DFT results

Crystal  Symmetry  System  Theory  Remark  Result
(112̄0) MgIr₂Sn₂ surface  P3̄m1  film 8.9 angstroms in thickness  TM  -  electronic density of states near the Fermi level (within about 0.2 eV) 0.548 states/eV per atom
SrCuO₂  -  (100) slab, thickness ≈ 9 Å  r2SCAN  -  electronic density of states near the Fermi level (within about 0.2 eV) 0.262 states/eV per atom
(100) Nb₈Ni surface  I4/mmm  film 4.8 angstroms in thickness  HSE06  doubtful  electronic density of states near the Fermi level (within about 0.2 eV) 0.705 states/eV per atom
CaNbRh2  -  (110) film, about 9 Å thick (on the ordered crystal's own axes), with Sr for the outermost Ca  v2-sregTM  -  electronic density of states near the Fermi level (within about 0.2 eV) 0.790 states/eV per atom
(100) ThIrSi₃ surface  I4mm  film 6.4 angstroms in thickness  TASK  -  electronic density of states near the Fermi level (within about 0.2 eV) 0.509 states/eV per atom
(101) CoAuSn₄ surface  P4/mmm  film 14.8 angstroms in thickness  r²SCAN+rVV10  -  electronic density of states near the Fermi level (within about 0.2 eV) 0.508 states/eV per atom
Ir5CuAl4  P4/mmm  -  HSE06  -  electronic density of states near the Fermi level (within about 0.2 eV) 0.172 states/eV per atom
(010) Y₂PdCuAl₄ surface  Amm2  film 4.2 angstroms in thickness  AM05  -  electronic density of states near the Fermi level (within about 0.2 eV) 0.679 states/eV per atom
MnIr2Ni6  P-1  (001) surface, 10.8 Å film  r2SCAN  not the ground state  electronic density of states near the Fermi level (within about 0.2 eV) 0.869 states/eV per atom; spin polarization around the Fermi energy -38.30 %; largest local magnetic moment (spin contribution) 3.503 Bohr magnetons
(100) In₂GaTe₃ surface  C2/m  film 12.8 angstroms in thickness  LDA  -  electronic density of states near the Fermi level (within about 0.2 eV) 0.384 states/eV per atom
(010) Sc₆GeTe₅ surface  C2/m  film 6.1 angstroms in thickness  HSE06  -  electronic density of states near the Fermi level (within about 0.2 eV) 0.402 states/eV per atom
chromium monophosphide (CrP)  I4₁md  (100) slab, film 9.0 angstroms in thickness  LDA  -  electronic density of states near the Fermi level (within about 0.2 eV) 0.882 states/eV per atom; spin polarization around the Fermi energy 12.38 %; largest local magnetic moment (spin contribution) 2.951 Bohr magnetons
Ni4AgAl5  P4/mmm  (101) surface, 11.3 Å film  PBEsol  -  electronic density of states near the Fermi level (within about 0.2 eV) 0.452 states/eV per atom
(112̄0) Zr₂Nb₂CN₃ surface  R3m  film 6.4 angstroms in thickness  r2SCAN  -  electronic density of states near the Fermi level (within about 0.2 eV) 0.419 states/eV per atom
Ti₂Sn₃Se₁₀  C2/m  nanosheet, number of layers: 2  LDA (VWN)  doubtful: the cells may differ in a second way, such as a distortion that only some of them made, so their differences needn't come from the stated change  electronic density of states near the Fermi level (within about 0.2 eV) 0.267 states/eV per atom
(101̄1) Nb₃W₄ surface  R3̄m  film 7.7 angstroms in thickness  mBEEF  -  electronic density of states near the Fermi level (within about 0.2 eV) 0.863 states/eV per atom